DFT results

Calculations on adsorbed HCO on Ir(111) with preadsorbed F at 11.6 atoms/nm² (1.03 nm² of surface per periodic cell) with rev-vdW-DF2 yield a d_min(C–Ir), adsorbate C to surface Ir of 1.98 Å, a d_min(O–Ir), adsorbate O to surface Ir of 2.14 Å, an intramolecular C–H bond length of the adsorbed species of 1.11 Å and an intramolecular C–O bond length of the adsorbed species of 1.25 Å.